First-principles data

[r²SCAN] SrGa2Se4 [#70]: V/N = 27 A^3/atom
[r2SCAN+D4] AuHg2 [#63]: V/N = 22 A^3/atom
[r²SCAN] Ni5Cu10BN [#156]: V/N = 11 A^3/atom
[r²SCAN] ZrTaN2 [P63/mmc]: V/N = 11 A^3/atom
[HSE06] LaOSe [#139]: V/N = 22 A^3/atom
[r²SCAN] KTl3UO5 [#8]: V/N = 20 A^3/atom
[r²SCAN] Y9Pt6Ga27H [#44], no spin: V/N = 18 A^3/atom
[B3LYP] Ca27RuC26Se9 [#156]: V/N = 20 A^3/atom